First-principles data

| crystal | space group | system | method | result |
|---|---|---|---|---|
| CoNiSi₂(0 0 1) surface | P2₁, monoclinic | 4.4 Å film | vdW-DF2 | workfunction 4.7 eV |
| Cu3Au-type TiPt₃ | - | - | GAM | mean density of states in a window of roughly ±0.4 eV centred on E_F 0.917 states/eV per atom |